Simulation summary

| formula | space group | system | method | remark | result |
|---|---|---|---|---|---|
| polar orthorhombic (Pca21) ZrO2 with Ca on 3.12% of the cation sites and compensating vacancies on 1.56% of the O sites | - | polar-phase (001) in-plane lattice, ε_∥ = 0%, this phase in its lowest-energy epitaxial orientation, single quasirandom Zr31CaO63 supercell | HSE06 on r²SCAN+rVV10 geometries | not checked against measurements | highest occupied state relative to that of the polar Pca2_1 film (anion alignment) 0.00 eV; conduction band minimum relative to that of the polar Pca21 film (aligned at the anions) 0.00 eV |
| a free-standing (011) film of 8 cation layers cut from monoclinic (P21/c) HfO2 | - | with 1 HCl taken up on each face per 37 Å² cell | r²SCAN+rVV10 | not checked against measurements | average bond length d of surface Cl atoms with 1 cation neighbor 2.38 angstrom; average partial charge (Bader) on surface Cl attached to 1 cation -0.67 e; ⟨d_M–O⟩ for surface μ_3-O 2.10 angstrom; mean Bader charge of 3-coordinate oxygen at the surface -1.30 e; mean cation–OH bond distance for 2-fold coordinated OH at the surface 2.17 angstrom; mean net Bader charge of OH bridging 2 cations at the surface -0.67 e |
| H-passivated GaN(0001), except at the reaction site | - | reaction CH3* + H* → CH4(g) (recombinative desorption) at two neighbouring top atoms (Al-CH3 and Ga-H), 0.75 ML H coverage, 1.05 nm² surface cell | transition-state theory on rev-vdW-DF2//r²SCAN+rVV10 | r2SCAN+rVV10 missed its lab check on barriers | log₁₀ of the first-order rate constant for barrier crossing at 700 °C, in s⁻¹ 2.7; log₁₀ of the first-order rate constant for barrier crossing at 900 °C, in s⁻¹ 4.5; log₁₀ of the first-order rate constant for barrier crossing at 1100 °C, in s⁻¹ 5.7 |
| GaN (P63mc) with Ge on 2.08% of the Ga sites (9.2×10²⁰ cm⁻³) | - | periodic array of neutral dopants, at the undoped r2SCAN lattice | DFT (r2SCAN) | the same calculation in HSE06 missed its lab check | change in the electron optical mass on including SOC (rigid bands of the undoped host filled with as many electrons) 0.0 % |
| hydroxylated alpha-Al2O3 (0001) carrying 15.3 × 10¹⁴ bridging OH/cm² | - | band of the O-H stretch of OH bonded to two Al (the higher in wavenumber of 2 such; 3 modes per cell) at the reacting site before the step O-H* + SiCl4 → O-SiCl3* + HCl, supercell cross-section 1.4 nm² | r²SCAN+rVV10 | such values missed their lab check in r2SCAN+rVV10 | intensity-weighted average harmonic wavenumber 3865 cm^-1; band position with Morse anharmonic correction 3678 cm^-1; harmonic freq. (deuterated, H → D) 2813 cm^-1 |
| Y5Pt3 | P63/mcm, No. 193 | structure optimized with r2SCAN | r²SCAN + Boltzmann transport with a constant mean free path | this method missed its lab check; the mean Hall coefficient's sign depends on the scattering that is assumed; the bands' parts of the mean Hall coefficient nearly cancel, so unequal scattering could change even its sign; so anisotropic that a polycrystal's value can lie far from the mean | ordinary Hall coefficient R_0 at 295 K in a weak field parallel to a (negative for electron-like carriers) -0.162 ×10⁻¹⁰ m³/C; weak-field ordinary Hall constant at 295 K for a c-axis field (positive if hole-like) 0.948 ×10⁻¹⁰ m³/C; direction-averaged initial slope dρ_H/dB of the ordinary Hall resistivity at 295 K (negative if electron-like) 0.208 ×10⁻¹⁰ m³/C |
| single H substituting for one O in amorphous In–Ga oxide of composition In:Ga = 1:1 | - | - | hybrid DFT (HSE06) | a learned potential made the glass; not checked against measurements; the RPA puts such levels lower in energy; some of its traps are shallow in r2SCAN, and may ionise in a larger cell | site-to-site standard deviation of the +1/-1 thermodynamic transition level 0.33 eV; standard deviation of the (+1/-1) charge transition level over sites, after any downhill hop in each charge state 0.29 eV |
| body-centered cubic Mg | - | - | RPBE | not checked against measurements; the lattice has imaginary phonons at 295 K in one or more functionals | specific Sharvin conductance, (001) plane 0.853 ×10¹⁵ S/m²; specific Sharvin conductance, (110) plane 0.870 ×10¹⁵ S/m²; specific Sharvin conductance, (111) plane 0.879 ×10¹⁵ S/m²; ballistic conductance per area, mean over all planes 0.872 ×10¹⁵ S/m² |
| bare TiN(100) surface | - | reaction [C4H9S]* + WCl5 → Cl* + [C4H9S]WCl4 at a full inhibitor layer of butanethiol (bound by BuSH → C4H9S* + ½ H2; 5.6 per nm²), 1.78 nm² slab cell, gas phase at 10 Pa | transition-state theory on r²SCAN+rVV10 | not checked against measurements; from a constrained structure, not a true saddle; other bonds change too; the reference layer relaxed to a lower form; the top may be a constrained point on the way into the layer; with estimated vibrations | activation energy for reaction out of the adsorbed state from the Arrhenius equation at 400 °C 2.64 eV; log10 of the first-order pre-exponential factor for reaction of the adsorbed species in s⁻¹ at 400 °C 12.2; log10 of the forward rate constant from the adsorbed state (s⁻¹) at 400 °C -7.6; log10 of the reactive sticking coefficient at 400 °C -20.7 |
| a-InGaZnO (In:Ga:Zn = 1:1:4) | - | O vacancy (charge +1; the missing O was bonded to 2 Ga and 1 Zn; nearest metals Ga at 1.6 Å, Zn at 1.8 Å, Ga at 2.0 Å, Ga at 3.3 Å and Ga at 3.4 Å) | LAK on r²SCAN geometries | not checked against measurements; a learned potential made the glass; it may ionize in a larger cell; this form is never the stable one in HSE06 | standard deviation of the full EPR spectrum due to In, Ga and H hyperfine splittings 66.4 mT; second-moment width √M_2 of the full In, Ga and H ESR hyperfine envelope omitting the nucleus with the largest share of M_2 32.2 mT; unpaired-spin participation ratio relative to the cell size (about 160 atoms) 0.063 |
| a-InGaZnO (In:Ga:Zn = 1:3:6) | - | In atom (bonded to 6 O; 3.57 Å from the defect) at interstitial H (charge -1; as H on metal; nearest metals Ga at 1.6 Å, Zn at 2.0 Å, Zn at 2.1 Å, Zn at 3.2 Å and Zn at 3.3 Å) | DFT (r2SCAN) | such values missed their lab check, which had only other elements; a learned potential made the glass; usually not the lowest form at this charge | indium-115 quadrupolar coupling C_Q 324 MHz; asymmetry parameter η of the electric field gradient tensor 0.08 |
| gas-phase dissociative electron attachment e⁻ + Co(tBu-dad) → Co⁻ + tBu-dad | - | tBu-dad: 1,4-di-tert-butyl-1,4-diazabutadiene | r²SCAN-D4//ωB97X-D3(BJ) | not checked against measurements; a ground state's spin is unsure | thermodynamic threshold energy at 0 K 1.44 eV |
| body-centered cubic W | - | substitutional Ta impurity | RPBE | the same calculation in PBEsol missed its lab check | V_rel 1.7 Å³; slope of the defect formation energy versus biaxial strain in the (110) plane (tensile positive) -38 meV/%; dE_f/dε (uniaxial stress ∥ [100], tensile ε > 0) -14 meV/% |
| bromine-doped SnO2 (space group P42/mnm) with 3.12% of the oxygen substituted (1.7×10²¹ dopant atoms/cm³) | - | periodic array of neutral dopants, at the undoped r2SCAN lattice, site symmetry m, no spin-orbit coupling | LAK on r²SCAN geometries | not checked against measurements; another form is close in energy, and other methods may prefer it | impurity scattering potential for electrons (rms matrix element times cell volume) at q = 0.82 Å⁻¹ and 1.90 eV from the conduction band edge 32 eV Å³ |
| cyclo[C(CH2CH3)(SiCl)CHCHCHCH] adsorbed on Si-terminated IrSi(011) (axes b < a < c) | - | - | rev-vdW-DF2 | - | shortest adsorbate-to-substrate Si–Ir bond distance 2.35 angstrom; shortest adsorbate-to-substrate C–Si bond distance 1.92 angstrom; shortest adsorbate-to-substrate C–Ir bond distance 2.42 angstrom; largest C-C bond length inside the adsorbate 1.59 angstrom; d(C–Si) in the adsorbate 1.95 angstrom; d(Si–Cl) in the adsorbate 2.16 angstrom |
| diamond cubic Si | Fd-3m | interstitial Li next to interstitial O, charge +1, Cs symmetry, local vibrational mode: the 3rd highest of 4, mainly a stretch of O-Li | RPBE at r²SCAN's lattice | - | harmonic mode frequency ω (64-site supercell, Brillouin zone sampled at one point) 555 cm^-1 |
| β-phase Si3N4 (0001) surface with areal densities of 6.0 NH2/nm² and 6.0 NH/nm² | - | band of the antisymmetric Si-N stretch of NH bonded to two Si (one mode per cell) at the reacting site before the step N-H* + Hf(NEtMe)4 → N-Hf(NEtMe)3* + HNEtMe, supercell cross-section 1.5 nm² | DFT-PBEsol | - | average interatomic distance in the bonds that stretch 1.719 angstrom |
| RuAl | Pm-3m, No. 221 | Cu on the Al site, Δμ_i ≤ 0 and vacancy E_f ≥ 0 as the only bounds on the rich limits, no limits from other compounds | PBEsol on r²SCAN geometries | not checked against measurements | defect formation energy of dissolved Cu, Ru-rich chemical potentials, bulk Cu reference 1.00 eV; defect formation energy of dissolved Cu, Al-rich chemical potentials, bulk Cu reference 2.26 eV |
| wurtzite ZnO | P63mc, No. 186 | pair made of Ag on the Zn site and H at an interstitial site, charge 0, atom: Ag with 1 H at 1.96 Å, 3 O at 2.18 to 2.20 Å and 2 Zn at 2.82 Å, part of the defect | HSE06 ΔSCF on r²SCAN geometries | such values missed their lab check, which had only other elements | Ag 3d binding energy minus that of silver substituting for zinc in charge state -1 1.54 eV |
| layered hexagonal (held flat) ZnO with Mg on 50% of the cation sites, with the dopants filling adjacent basal planes in turn | - | stress-free, Zn24Mg24O48 cell | DFT (r2SCAN) | not checked against measurements | energy relative to the wurtzite phase 13.1 meV per formula unit |
| dried amorphous SiO2 surface exposing strained Si sites (free OH density 1.4 nm⁻²) | - | reaction O-H* + HfCl4 → O-HfCl3* + HCl at a full inhibitor layer of aniline (bound by aniline → C6H6N* + H*; 1.4 per nm²), simulation cell cross-section 1.45 nm² | ωB97M-V//r²SCAN+rVV10 | not checked against measurements; one patch of a glass that a learned potential made; the slab has a lower form | transition-state energy relative to the separated reactants -0.65 eV; activation energy E_a referenced to the adsorbed state 0.72 eV; ΔE_TS = E_TS(with inhibitor) − E_TS(without inhibitor), best site on each surface -0.37 eV; reaction energy with the products still adsorbed, referenced to the separated reactants -1.17 eV; reaction energy including product desorption, relative to the separated reactants -0.64 eV |
| reaction TiCl3Br(g) + e⁻ → TiCl3⁺(g) + Br⁻(g) + e⁻ | - | - | PBE0-D3(BJ)//ωB97X-D3(BJ) | not checked against measurements | thermodynamic threshold energy at 0 K 8.86 eV |
| MoO2F2* + B* -> MoO2F* + BF* on Mo (110) | - | - | RPBE//rev-vdW-DF2 | the barrier may be too low, as DFT didn't follow the whole path; a lower minimum lies just before the saddle | ΔE‡ from the separately adsorbed reactants 0.45 eV |
| hydroxylated (001) surface of anatase TiO2 with 4.7 terminal OH groups per nm² | - | adsorbed product of the step O-H* + O-TiCl3* → (O)2TiCl2* + HCl (earlier: TiCl4 binds at O-H and loses Cl as HCl), adsorption density 0.78 nm⁻² | r²SCAN on r²SCAN+rVV10 geometries | the real surface's full reconstruction is left out; the product may have lower forms | ΔE_vac (adsorbate-covered minus adsorbate-free surface) 0.25 eV |
| added nitrogen atom in amorphous Ta36Si14N50 | - | mean across simulation boxes, uncorrected for zero-point motion | DFT (r2SCAN) | not checked against measurements; a saddle's energy may be too low, if the glass itself settled; a cell of the glass isn't fully settled; exchange with the host's own atoms wasn't searched, and may be easier; for H in metallic glasses such barriers are mostly above the measured ones; a learned potential made the glass | per-atom activation energy of the permeation coefficient with N2 gas as the reference state 1.05 eV |
| an antiparallel bilayer of MoSe2 on WSe2 sliding from AbA BaB to AbA CbC stacking | - | sites lettered from the bottom, anions in capitals, strained to a common lattice | DFT (LDA) | not checked against measurements; the LDA lacks long-range dispersion | interlayer binding energy E_b (AbA BaB stacking) 13.66 meV/Å^2 |
| amorphous InGaZnO4 of low density (4.75 g/cm³) | - | O atom (bonded to 1 In, 1 Ga and 1 Zn; 2.38 Å from the defect) at an O vacancy holding one H (charge +1; as H on metal; the missing O was bonded to 1 In, 1 Ga and 2 Zn; nearest metals Zn at 1.7 Å, Zn at 1.9 Å, Ga at 2.2 Å, In at 2.5 Å and Zn at 3.1 Å) | DFT (r2SCAN) | not checked against measurements; a learned potential made the glass; without the cell's charged background, about 0.2 eV higher per unit of positive charge; with the core hole its sign may differ | initial-state chemical shift of the O 1s binding energy from its mean in the defect-free film 0.12 eV; O 1s BE shift (initial state only, same atom, defective minus pristine) 0.26 eV |
| Si-O hydrolysis step in acidic wet etching of SiO2 (modeled by the Si(OH)2F-OSiH3 cluster) with aqueous H3O⁺ | - | no further explicit waters, etchant at 1 mol/L, associative path | ωB97M-V/SMD//B3LYP-D4 | this method missed its lab check; the change with temperature is unreliable; with so few waters the separated reactants lie too high, so the etchant seems too reactive | activation free energy at 80 °C (largest rise from the reactants or any earlier minimum) 89.6 kJ/mol; base-10 logarithm of the per-bond Eyring rate in s⁻¹ at 80 °C and an etchant concentration of 1 mol L⁻¹ -0.4; activation free energy at 160 °C (largest rise from the reactants or any earlier minimum) 100.0 kJ/mol; base-10 logarithm of the per-bond Eyring rate in s⁻¹ at 160 °C and an etchant concentration of 1 mol L⁻¹ 0.9 |
| an extra Ru atom in amorphous Zr2Al2O7 | - | charge +4, Fermi level at mid-gap, mean over cells' lowest sites | PBEsol on r²SCAN geometries | not checked against measurements; a learned potential made the glass | solution energy referenced to bulk Ru 4.11 eV; solution energy relative to a free Ru atom -3.65 eV |
| wurtzite GaN | P63mc, No. 186 | pair made of B on the Ga site and a vacant Ga site, charge -1, spin 1, about C1 symmetry, nucleus: Ga with 4 N at 1.92 to 1.95 Å, 3.98 Å from the atom with the most spin | DD-PBE0 on HSE06 geometries | the isotropic part lacks core polarization | A_iso(⁶⁹Ga) -45.9 MHz; dipolar hyperfine coupling T(⁶⁹Ga) (A∥ = A_iso + 2T) 1.59 MHz |
| clean Ru(0001) surface | - | C atom (in C12H13Ru; bonded to 2 H and 2 C; one of 2 alike) of reacted (benzene)(1,3-cyclohexadiene)ruthenium (split into C12H13Ru (on Ru) and H (on Ru)), adsorption density 0.99 nm⁻² | RPBE ΔSCF on r²SCAN+rVV10 geometries | not checked against measurements; other products may be lower; the hole is probably overscreened in this small cell; a charge-transfer final state, so the main line may lie higher | core-level C 1s binding-energy shift (relative to C bonded to 2 H and 2 C in gaseous Ru(C6H6)(chd), after adding the adsorbate-free surface's work function) 0.19 eV |
| GaAs (space group F-43m) doped with 6.9×10²⁰ cm⁻³ Be occupying 3.12% of the Ga sublattice | - | neutral dopants on a regular lattice, r2SCAN cell of the dopant-free crystal, SOC off | TASK on r²SCAN geometries | not checked against measurements | impurity scattering potential for holes (rms matrix element times cell volume) at q = 0.55 Å⁻¹ and 0.27 eV from the valence band edge 22 eV Å³ |